Relaxed structures from a DFT study of Zn on Hf's site near the interface of amorphous HfO2 on amorphous InGaZn4O7

They can include metastable forms and reference structures, such as a clean host or a free molecule. Learned potentials proposed many of the starting structures, and made any amorphous part.

A periodic cell (Ga11Hf40In11O157Zn44), relaxed in r2SCAN:
263
Lattice="11 0 0 0 11 0 0 0 26.5684" pbc="T T T"
O 4.352 8.572 0.145
O 10.934 7.101 0.48
O 2.97 6.431 0.574
O 9.704 9.473 0.792
In 1.451 2.475 0.903
O 6.698 8.968 0.966
Zn 0.149 10.753 1.049
Zn 7.332 7.119 1.083
O 6.165 5.55 1.238
O 1.254 4.468 1.44
O 1.858 9.921 1.421
Zn 5.863 1.807 1.499
Zn 2.852 8.31 1.472
O 5.133 10.994 1.533
In 7.985 10.477 1.569
Zn 4.409 5.96 1.95
O 10.84 1.53 2.005
Zn 10.158 7.891 2.149
Zn 3.285 0.005 2.205
O 7.785 1.431 2.209
O 2.609 1.812 2.51
O 5.36 3.287 2.579
O 8.891 4.107 2.624
Zn 5.531 9.093 2.625
Zn 6.915 4.386 2.663
O 8.41 7.229 2.734
Ga 9.273 2.341 2.751
O 4.215 7.746 2.857
Zn 1.427 5.14 3.212
O 3.415 5.377 3.564
O 0.091 6.505 3.6
O 7.054 9.955 3.587
Zn 0.951 1.799 3.758
In 3.713 3.195 3.778
O 10.249 9.152 3.872
O 3.997 10.496 4.019
In 9.046 5.687 4.1
Zn 5.781 0.225 4.408
O 1.671 3.505 4.419
O 9.926 1.843 4.483
O 2.175 8.326 4.541
Zn 8.223 8.688 4.487
O 7.099 4.851 4.585
Ga 3.577 6.977 4.61
Zn 10.135 10.907 4.718
Ga 0.388 7.934 4.75
O 5.02 2.023 5.032
O 1.255 0.258 5.125
Ga 2.727 9.982 5.195
Zn 6.389 3.323 5.453
O 5.061 7.34 5.649
O 8.303 7.162 5.656
O 10.069 4.926 5.846
Zn 1.055 4.635 5.928
Zn 9.563 3.032 6.097
Zn 6.548 6.108 6.067
O 8.903 10.32 6.102
O 2.404 6.057 6.189
O 5.995 10.802 6.394
O 0.114 7.903 6.574
Ga 1.171 1.288 6.702
O 7.776 2.357 6.714
Zn 5.38 8.927 6.691
Zn 4.67 1.285 6.789
Ga 7.695 0.441 6.927
O 5.4 4.46 6.853
O 3.256 9.411 6.914
O 0.44 2.941 6.953
In 9.511 6.509 7.326
O 2.852 1.055 7.439
Zn 3.735 5.233 7.382
Zn 10.204 9.516 7.388
Zn 2.005 7.639 7.525
O 0.09 0.246 7.787
O 7.708 5.438 7.936
O 6.384 8.271 8.285
In 6.653 3.564 8.384
O 5.231 1.976 8.54
Ga 2.656 10.387 8.518
O 7.709 0.206 8.747
Zn 0.637 3.829 8.748
O 3.52 6.852 8.735
O 2.616 4.083 8.799
O 10.725 5.544 8.808
O 9.439 8.348 8.8
O 1.472 9 8.94
Zn 3.304 2.299 9.213
Zn 4.661 8.308 9.322
Ga 0.232 0.879 9.525
In 6.768 6.392 9.523
Zn 5.792 0.447 9.562
O 4.214 10.183 9.644
In 7.747 9.293 9.792
O 2.039 0.695 9.876
O 10.755 2.567 9.96
O 5.381 4.845 9.993
In 3.308 5.459 10.304
O 7.418 3.007 10.443
In 10.927 8.882 10.375
Zn 8.312 1.255 10.508
Ga 10.273 5.827 10.541
O 10.059 10.892 10.511
O 6.142 7.999 10.779
O 8.401 6.056 10.91
O 3.972 2.096 11.094
O 6.908 10.921 11.111
Zn 5.579 3.249 11.262
O 0.494 7.046 11.278
O 8.969 8.822 11.575
In 3.36 10.985 11.552
Zn 8.36 4.196 11.69
Zn 10.704 2.577 11.921
O 10.362 4.5 11.86
O 3.717 6.961 11.934
O 2.27 4.628 11.991
O 1.574 9.854 12.045
Zn 2.108 8.023 12.273
Ga 5.216 7.973 12.356
Zn 9.354 10.538 12.391
Zn 2.664 2.737 12.467
Zn 8.295 7.291 12.524
O 9.133 1.488 12.642
O 4.646 9.672 12.783
Zn 6.336 10.791 12.947
O 5.075 3.995 13.01
Zn 0.697 5.629 12.972
O 0.99 1.886 13.253
Zn 3.575 5.334 13.277
O 3.632 0.981 13.508
O 6.404 7.023 13.453
O 6.502 1.658 13.618
O 8.057 4.09 13.626
Zn 1.071 10.867 13.699
O 9.615 6.624 13.814
O 1.52 7.329 13.975
Ga 8.226 2.242 14.104
Zn 6.331 5.005 14.051
O 10.194 10.011 14.125
O 7.223 9.528 14.161
Zn 10.765 8.098 14.388
Hf 4.805 2.357 14.491
O 2.945 3.378 14.6
O 0.385 4.732 14.71
Zn 3.968 10.407 14.813
O 3.689 6.042 15.007
Hf 0.947 2.86 15.124
Hf 9.389 5.116 15.145
O 2.049 10.123 15.225
O 9.622 3.004 15.319
Hf 6.642 7.847 15.386
O 4.54 8.609 15.531
Hf 8.665 10.129 15.48
O 7.384 5.793 15.553
O 5.392 3.896 15.819
Hf 2.57 7.658 15.815
O 7.961 1.048 15.881
O 4.936 0.968 15.975
O 8.601 8.148 15.965
O 0.185 1.224 16.093
O 0.546 8.252 16.272
Hf 3.433 4.644 16.479
O 6.579 9.672 16.807
O 1.985 3.269 16.86
O 9.719 5.874 16.992
O 5.773 6.96 17.038
Hf 1.025 10.453 17.006
O 9.824 10.152 17.095
Hf 9.407 2.02 17.24
O 2.513 6.225 17.21
Hf 6.624 5.058 17.339
Hf 6.255 0.604 17.407
O 8.044 3.63 17.513
Hf 10.073 7.827 17.561
O 2.932 8.874 17.553
Hf 4.87 8.619 17.78
O 2.224 0.699 17.856
O 10.597 3.464 18.12
O 4.777 4.593 18.198
O 8.025 0.875 18.539
O 10.681 0.971 18.566
Hf 1.304 2.3 18.62
O 5.116 10.426 18.669
O 7.663 5.983 18.832
O 8.634 8.631 18.777
O 0.29 9.268 18.776
O 5.662 1.947 19.038
Hf 9.486 4.975 19.04
O 0.046 6.588 19.082
O 2.298 4.065 19.342
Hf 9.494 10.533 19.446
O 3.231 1.776 19.731
O 5.548 7.773 19.654
Hf 4.329 3.614 19.86
O 8.651 3.5 20.215
Hf 1.552 5.678 20.189
Hf 7.638 7.696 20.243
Hf 4.424 0.104 20.357
Hf 7.253 2.02 20.443
O 2.632 7.502 20.538
Hf 1.233 8.958 20.469
O 2.467 10.511 20.497
O 0.763 2.117 20.651
O 10.802 4.677 20.753
O 9.007 1.019 20.867
O 8.877 6.377 21.013
O 5.954 3.584 21.054
O 8.586 9.406 21.063
O 10.974 10.459 21.095
O 3.449 1.905 21.218
O 3.656 5.194 21.151
O 6.151 0.515 21.333
Hf 10.048 2.709 21.533
Hf 4.626 7.355 21.477
O 4.567 9.537 21.687
Hf 1.557 0.752 21.926
O 0.023 7.994 21.963
O 6.628 8.174 22.111
O 1.34 5.877 22.297
O 5.851 5.965 22.442
Hf 10.099 5.922 22.523
O 7.743 2.52 22.589
Hf 9.748 9.839 22.708
Hf 6.212 10.116 22.837
O 1.771 9.696 22.921
O 10.834 1.197 22.962
O 1.756 3.27 23.024
Hf 6.508 4.124 22.992
Hf 2.968 4.722 23.087
O 10.227 3.92 23.163
O 3.575 7.269 23.237
Hf 1.531 7.693 23.419
O 8.096 10.787 23.436
O 8.212 5.447 23.529
O 4.605 3.509 23.622
O 8.877 8.142 23.62
O 2.403 0.991 23.775
Hf 7.063 7.138 23.971
O 5.606 0.607 24.182
O 10.95 6.708 24.436
Hf 0.505 2.493 24.523
O 5.855 8.851 24.518
Hf 7.724 1.444 24.621
O 10.782 9.625 24.587
O 2.453 5.703 24.784
Hf 4.008 1.938 24.915
Zn 9.089 4.099 24.904
O 7.152 3.488 24.953
Hf 1.83 10.412 24.973
O 9.497 2.042 25.067
O 5.58 6.034 25.08
O 2.169 8.405 25.222
Hf 3.935 7.168 25.404
O 2.35 2.925 25.642
Hf 9.841 8.101 25.585
O 10.923 4.118 25.703
O 3.619 0.048 25.788
O 8.098 7.161 25.832
O 0.789 0.86 26.001
O 7.272 0.287 26.223
Zn 5.917 4.39 26.242
Hf 5.476 10.165 26.178
O 5.108 2.59 26.399
Hf 1.099 5.628 26.379

A periodic cell (Ga22Hf79In22O314Zn89), relaxed in HSE06:
526
Lattice="11 11 0 -11 11 0 0 0 26.5684" pbc="T T T"
O -6.585 8.624 0.075
O 4.384 8.582 0.157
O -0.016 7.124 0.541
O -0.07 18.134 0.491
O 2.972 6.481 0.595
O 2.96 17.484 0.622
In 1.486 2.501 0.838
O -1.278 20.528 0.818
O -4.206 8.987 0.879
O -1.27 9.491 0.886
In 1.453 13.527 0.876
O 6.737 8.99 0.95
Zn 0.179 10.781 1.036
Zn -3.654 18.13 1.042
Zn 0.192 21.791 1.011
Zn -3.657 7.114 1.094
O -4.824 5.544 1.305
Zn -8.141 8.4 1.333
O -4.837 16.575 1.262
O 1.295 4.472 1.439
Zn 2.846 8.35 1.411
Zn -5.09 12.799 1.398
Zn 5.868 12.817 1.446
O 1.861 9.951 1.525
In -2.997 10.525 1.532
In 7.987 10.521 1.516
O -5.852 10.988 1.498
O 5.144 10.999 1.531
O 1.296 15.504 1.465
O -9.152 9.961 1.579
Zn 4.412 6.044 1.932
Zn 4.411 17.018 1.928
O -0.129 1.589 2.008
O -0.129 12.58 2.018
Zn -0.821 18.94 2.131
Zn -0.828 7.907 2.181
Zn -7.677 11.062 2.196
Zn 3.301 11.067 2.198
O 7.822 12.45 2.198
O -3.177 12.429 2.281
Zn -5.435 9.189 2.443
Zn 5.528 9.16 2.546
O -8.38 12.867 2.479
O 2.621 12.88 2.5
O -5.584 14.226 2.591
O 5.385 14.252 2.619
O -2.098 15.12 2.639
Zn -4.082 15.389 2.639
Ga -1.7 2.358 2.746
O -2.119 4.117 2.72
Zn -4.095 4.389 2.726
Ga -1.695 13.36 2.746
O -2.558 18.247 2.731
O -2.572 7.225 2.788
O -6.734 7.845 2.789
O 4.218 7.811 2.873
Zn 1.46 5.157 3.192
Zn 1.487 16.201 3.217
O 3.447 5.415 3.575
O -3.94 9.953 3.562
O 7.057 9.987 3.576
O 3.463 16.482 3.629
O 0.116 17.522 3.645
Zn 0.977 1.836 3.726
O 0.104 6.487 3.679
Zn 0.983 12.859 3.742
In -7.266 14.216 3.715
In 3.73 14.234 3.764
O -0.75 9.148 3.941
O -0.736 20.176 3.908
O -7.025 10.564 4.041
O 3.991 10.575 4.046
In -1.945 16.696 4.074
In -1.965 5.696 4.157
O 1.714 3.527 4.432
Zn -2.802 8.634 4.4
Zn 8.219 8.648 4.354
Zn -5.22 11.199 4.401
Zn 5.782 11.247 4.419
O 1.73 14.556 4.439
O -1.064 1.87 4.492
O -1.038 12.872 4.481
Ga 3.72 18.168 4.475
Ga 3.604 7.044 4.571
O 2.176 8.354 4.606
O -3.9 15.87 4.568
O 2.209 19.335 4.638
O -3.926 4.886 4.655
Zn -0.865 10.932 4.714
Zn 10.11 10.934 4.738
Ga 0.393 7.932 4.796
Ga 0.406 18.954 4.769
O -6.007 13.059 5.028
O -9.743 11.307 5.142
O 1.28 11.309 5.116
O 5.008 13.1 5.078
Ga -8.277 10.039 5.21
Ga 2.728 10.028 5.196
Zn -4.645 14.354 5.417
Zn 6.357 14.386 5.564
O -2.718 18.183 5.617
O -2.731 7.186 5.704
O -5.946 7.428 5.69
O 5.041 7.382 5.669
O -0.975 15.93 5.821
Zn 1.03 4.665 5.913
O -0.974 4.957 5.901
Zn 1.014 15.638 5.951
Zn -4.469 17.141 6.012
Zn -1.454 3.048 6.106
Zn -4.495 6.16 6.114
O -2.068 10.457 6.143
Zn -1.445 14.039 6.079
O 2.366 6.079 6.22
O 8.907 10.44 6.161
O -4.982 10.85 6.391
O 6.004 10.865 6.402
O 2.24 17.004 6.487
O 0.085 7.915 6.605
O 0.034 18.939 6.565
Ga 1.152 1.34 6.703
Zn 5.375 8.983 6.7
Ga 1.2 12.311 6.696
O -3.245 13.421 6.71
Zn -5.665 8.997 6.808
Zn -6.359 12.287 6.758
Zn 4.677 12.326 6.815
O 7.761 13.424 6.784
O -5.621 15.508 6.826
O 3.273 9.491 6.918
O -7.683 9.575 6.917
O 0.43 13.935 6.942
O 0.425 2.986 6.954
Ga -3.319 11.515 6.956
Ga 7.68 11.511 6.99
O 5.376 15.547 6.961
In -1.528 17.541 7.266
Zn 3.725 5.292 7.384
In -1.55 6.548 7.377
Zn -0.834 9.551 7.374
Zn -0.822 20.559 7.405
Zn 2.012 7.672 7.519
O 2.869 12.12 7.454
O -8.176 12.157 7.455
Zn 3.682 16.268 7.534
Zn 1.851 18.529 7.696
O 0.076 0.304 7.784
O 0.24 11.179 7.78
O -3.331 16.497 7.908
O -3.36 5.529 8.102
O 6.362 8.328 8.287
In -4.394 14.636 8.346
O -4.673 8.349 8.413
Ga -8.383 10.434 8.499
Ga 2.653 10.436 8.535
O -5.751 13.017 8.473
In 6.587 14.674 8.52
O 5.25 13.039 8.561
O 3.542 6.887 8.743
Zn 0.64 14.869 8.743
O -0.303 16.585 8.705
Zn 0.611 3.888 8.754
O 2.592 4.145 8.808
O -0.361 5.566 8.841
O -1.616 8.364 8.757
O 7.658 11.248 8.796
O -3.261 11.264 8.757
O -1.605 19.403 8.804
O 3.489 17.894 8.919
O 1.399 20.064 8.87
O 1.539 8.992 8.954
O 2.606 15.115 8.973
Zn -7.716 13.346 9.168
Zn 3.332 13.335 9.271
Zn 4.643 8.368 9.352
Ga 0.179 0.933 9.518
Zn -6.381 8.36 9.523
Ga 0.284 11.863 9.505
In -4.243 17.46 9.483
O -6.855 10.246 9.628
Zn -5.311 11.539 9.618
Zn 5.768 11.521 9.635
In -4.264 6.46 9.724
O 4.214 10.239 9.657
In -3.305 9.352 9.814
In 7.732 9.353 9.817
O -0.311 13.533 9.795
O -0.281 2.619 9.935
O -9.021 11.723 9.86
O 2.085 11.749 9.893
O -5.633 15.916 9.928
O 5.369 15.873 10.099
In 3.314 5.504 10.305
In -0.078 8.82 10.285
O -3.628 14.125 10.338
O -0.817 10.767 10.407
Zn -2.767 12.349 10.435
Ga -0.752 16.953 10.425
In -0.097 20.013 10.395
O 10.009 10.966 10.52
O 7.397 14.076 10.536
In 3.317 16.521 10.491
Ga -0.783 5.846 10.585
Zn 8.267 12.306 10.637
O 6.147 8.021 10.747
O -2.612 17.132 10.825
O -4.99 7.991 10.928
O -2.619 6.063 11.023
O -6.98 13.086 10.976
O -4.134 10.976 11.055
O 4.06 13.101 11.132
O 0.47 18.147 11.098
O 0.461 7.066 11.23
O 6.881 10.958 11.163
Zn -5.44 14.311 11.215
O -2.105 8.833 11.497
In -7.746 11.01 11.537
Zn 5.593 14.318 11.459
O -2.055 19.858 11.543
In 3.368 10.995 11.628
Zn -2.621 15.283 11.609
O -0.628 15.558 11.641
Zn -2.621 4.227 11.842
Zn -0.273 13.642 11.755
Zn -0.298 2.589 11.902
O -0.624 4.519 11.872
O 3.75 6.953 11.896
O 2.336 4.613 11.956
O -9.506 9.847 11.994
O 1.661 9.834 12.043
O 2.226 15.693 12.067
O 3.654 17.958 12.123
Zn -1.496 10.572 12.247
Zn 1.987 18.986 12.216
Ga 5.252 7.949 12.349
Zn 2.126 8.012 12.287
O -1.916 12.543 12.264
Zn 2.648 13.77 12.327
Zn 9.239 10.527 12.48
Zn -8.232 13.731 12.466
Zn -2.733 18.33 12.521
Zn -2.694 7.402 12.648
Ga -5.903 8.006 12.644
O -6.34 9.815 12.607
O 9.092 12.528 12.65
O 4.69 9.631 12.746
Zn -4.618 10.772 12.908
O 1.015 12.848 12.91
Zn 0.728 5.537 13.008
Zn 6.298 10.85 13.03
O -5.88 14.935 12.99
Zn 0.443 16.548 13.038
O 1.026 1.936 13.127
O 5.087 15.135 13.184
Zn 3.624 5.279 13.287
O 6.429 7.024 13.42
O -7.349 12.055 13.404
O -4.503 7.082 13.492
O -2.857 15.056 13.524
O 3.747 11.881 13.554
Zn 3.383 16.212 13.625
O -4.43 12.587 13.726
O 6.467 12.749 13.669
O -1.406 17.59 13.749
O -2.898 4.078 13.778
Zn 1.116 10.736 13.775
Zn -10.071 10.941 13.803
Ga -2.7 13.24 13.849
O 1.555 7.15 13.889
O -0.769 9.886 13.884
O 1.316 18.235 13.855
O -1.46 6.633 13.981
Zn -4.573 5.148 14.065
O 7.298 9.551 14.121
Zn -4.621 15.892 14.085
Ga 8.234 13.21 14.196
O -0.896 21.032 14.151
O -3.804 9.618 14.256
O 2.891 14.241 14.314
Zn -0.157 8.034 14.395
Zn -0.405 19.129 14.426
O -0.081 15.234 14.547
O 2.992 3.345 14.598
Zn -6.977 10.358 14.633
Hf -6.158 13.262 14.567
Hf 4.756 13.389 14.609
O 0.32 4.699 14.725
O -6.561 8.305 14.704
Zn 4.061 10.309 14.784
Hf 1.083 13.632 14.915
O 3.762 5.955 15.015
O -8.869 9.917 14.99
Hf 1.011 2.823 15.074
O 2.26 9.605 15.085
O -1.618 12.535 15.161
Hf -1.611 5.11 15.312
Hf -2.216 10.376 15.35
Hf -1.708 16.213 15.283
O -1.271 2.9 15.419
Hf 6.645 7.797 15.424
O 3.021 16.863 15.442
Hf -4.464 7.943 15.508
O 1.017 11.775 15.494
O -3.693 16.845 15.502
Hf 2.533 18.84 15.457
O 4.657 8.526 15.577
Hf 8.565 10.108 15.638
O 0.663 0.971 15.743
O -3.674 5.87 15.663
Hf 2.636 7.546 15.754
O -5.583 14.819 15.802
O 7.992 12.1 15.878
O -2.325 19.09 15.941
O -6.231 11.79 15.963
O 4.904 11.931 16.004
O 5.039 14.914 16.046
O -2.581 8.401 16.14
O 0.638 7.951 16.247
O -2.729 14.753 16.249
O 0.599 19.181 16.211
Hf 3.495 4.583 16.549
O -3.469 11.558 16.465
O -0.779 9.997 16.613
O 1.807 14.303 16.723
O 1.952 3.269 16.834
O 6.697 9.652 16.778
O -5.612 6.818 16.944
O -5.167 9.271 16.934
Hf 1.301 10.232 16.881
O 10.014 10.081 17.018
Hf -9.805 10.396 16.952
O -1.14 16.936 17.049
O -1.271 6.005 17.101
O 5.848 6.877 17.115
Hf 3.293 15.695 17.087
O -8.127 8.901 17.216
Hf -1.806 2.192 17.332
O 2.682 6.194 17.27
Hf -2.266 13.083 17.314
O -2.996 3.786 17.368
Hf -4.506 5.108 17.424
Hf -4.309 15.851 17.372
Hf -0.968 8.029 17.458
O 2.938 8.857 17.514
Hf 6.129 11.585 17.531
Hf -5.13 11.219 17.602
Hf -0.818 18.878 17.59
Hf 4.892 8.551 17.806
O 1.959 11.712 17.955
O -0.452 3.592 18.081
O -8.839 11.7 18.057
O -0.709 14.473 18.142
Hf -6.533 8.144 18.171
O -6.196 15.417 18.208
O 2.913 17.35 18.224
O -0.764 12.029 18.268
O -0.441 1.085 18.395
O -3.668 14.08 18.41
O 7.986 11.814 18.517
Hf 1.011 13.307 18.494
O 4.864 15.575 18.492
Hf 1.18 2.359 18.553
O 0.241 9.388 18.637
O 5.087 10.365 18.641
O -2.318 19.665 18.74
O -3.361 6.077 18.81
O -3.233 16.895 18.791
O 0.393 20.321 18.811
O -2.286 8.754 18.918
O -3.386 11.54 18.901
O 5.784 13.103 18.896
O -6.181 10.032 18.963
Hf -1.526 5.094 19.095
O -5.842 12.641 19.145
O 2.372 14.919 19.083
O 0.166 17.666 19.133
Hf -1.383 16.085 19.199
O 2.318 3.922 19.344
O 0.229 6.774 19.275
Hf 9.564 10.552 19.417
Hf -1.594 10.661 19.555
O 5.594 7.778 19.678
O -5.389 7.534 19.808
O 3.473 12.507 20.018
Hf -6.728 14.432 19.952
Hf 4.325 14.355 19.985
Hf 1.87 16.749 19.986
O -2.369 3.461 20.07
Hf 1.633 5.606 20.245
Hf 7.698 7.729 20.225
Hf -3.347 7.722 20.273
Hf 1.069 8.755 20.303
Zn 4.289 10.653 20.356
Hf 7.201 12.905 20.447
Hf -3.712 13.122 20.375
O 2.359 10.237 20.498
Hf -6.554 11.165 20.53
O 0.768 12.977 20.497
O -2.278 14.704 20.516
O 2.807 18.648 20.548
O 0.672 2.162 20.56
O 2.632 7.442 20.59
O -8.491 10.537 20.601
Hf 1.258 20.004 20.58
O 0.036 15.674 20.727
O -0.222 4.69 20.759
O 9.017 12.005 20.826
O -1.935 12.2 20.846
O -2.085 6.376 20.949
O -1.977 17.45 20.948
O 8.702 9.396 21.017
O -0.122 10.33 21.04
O -5.063 14.585 21.041
O -7.589 12.883 21.087
O 3.573 16.056 21.122
O 0.017 21.534 21.078
O 3.602 5.095 21.178
O 6.12 11.386 21.184
O 5.942 14.443 21.154
O -2.651 9.578 21.293
O -4.761 11.594 21.391
O 3.339 12.916 21.419
Hf -1.033 2.723 21.525
Hf 4.645 7.41 21.494
Hf -0.804 13.757 21.526
Hf -6.299 7.471 21.65
O -6.239 9.535 21.829
Hf 1.659 11.625 21.803
Hf -9.354 11.949 21.83
O 4.473 9.383 21.925
O -0.028 7.959 22.029
O 0.027 19.063 22.034
O 6.72 8.234 22.074
O -4.283 8.018 22.154
O 1.327 5.857 22.331
O 1.422 17.011 22.268
O 5.882 6.025 22.443
Hf -0.765 16.91 22.442
Hf -0.867 5.923 22.503
O -5.256 5.918 22.614
O 7.85 13.538 22.566
Hf 9.77 9.913 22.688
Hf -4.377 10.079 22.674
O -3.309 13.52 22.67
Hf -1.094 9.859 22.827
Hf 6.15 10.167 22.756
O -0.137 1.255 22.925
O -9.166 9.669 22.933
O -0.077 12.166 22.904
O 1.781 3.264 22.964
O 1.584 9.733 22.995
O 1.73 14.346 23.041
Hf 6.507 15.111 22.994
Hf -4.43 15.167 22.966
Hf 3.009 4.72 23.115
Hf 2.964 15.757 23.073
O -0.737 3.935 23.169
O 3.556 7.142 23.25
O -0.714 14.954 23.171
O 3.577 18.3 23.343
Hf 1.563 7.69 23.4
O 8.092 10.826 23.39
O -2.759 5.471 23.474
O -2.727 16.522 23.454
Hf 1.522 18.723 23.483
O -2.689 10.877 23.574
O -6.341 14.558 23.633
O -2.102 8.204 23.733
O -8.582 12.028 23.749
O 4.605 14.55 23.673
O -2.133 19.273 23.684
O 2.387 12.003 23.769
Hf 7.111 7.186 23.939
Hf -3.89 7.117 24.082
O -5.274 11.617 24.208
O 5.632 11.649 24.166
O -0.064 17.717 24.448
Hf 0.539 2.511 24.474
O 0.006 6.736 24.484
O -4.903 8.927 24.474
O 5.845 8.857 24.509
Hf 0.54 13.477 24.488
Hf 7.757 12.442 24.582
Hf -3.256 12.539 24.607
O -0.173 20.663 24.577
O 2.488 5.683 24.845
O -0.219 9.679 24.751
Hf -6.924 12.922 24.841
O 2.439 16.717 24.825
Zn -1.881 4.088 24.88
Hf -9.138 10.442 24.898
Hf 4.01 12.947 24.874
O 7.173 14.502 24.932
Zn -1.854 15.164 24.874
Hf 1.835 10.445 24.966
O -1.452 13.102 25.042
O -3.785 14.604 24.968
O -1.478 2.047 25.061
O 5.617 6.09 25.095
O -5.387 6.116 25.231
O 2.23 8.435 25.182
O 2.154 19.44 25.3
Hf -7.086 7.16 25.437
Hf 3.96 7.179 25.389
O 2.394 2.921 25.592
Hf -1.122 8.095 25.634
O 2.372 13.92 25.64
Hf -1.147 19.142 25.556
O -0.041 4.117 25.715
O -7.333 11.049 25.727
O -0.031 15.119 25.736
O 3.647 11.051 25.773
O -2.861 18.16 25.829
O -2.807 7.04 25.897
O 0.837 0.873 26.002
Hf -5.438 10.214 26.026
O 0.822 11.883 26.044
Hf 5.492 10.163 26.118
O 7.269 11.313 26.21
Zn -5.081 15.437 26.203
Zn 5.924 15.396 26.242
O -3.735 11.425 26.299
Hf 1.114 5.641 26.372
O -5.882 13.631 26.36
O 5.104 13.617 26.392
Hf 1.079 16.649 26.38
